Computed values

an antiparallel bilayer of H-WTe2 on GaS in AbbA BaB stacking, sites lettered from the bottom, anions in capitals, strained to a common lattice | optB86b-vdW (remark: not checked against measurements) | electrostatic potential step (vacuum above minus below) 19.7 mV | interlayer shear mode of rigid layers 15.3 cm-1 | interlayer breathing mode of rigid layers 27.4 cm-1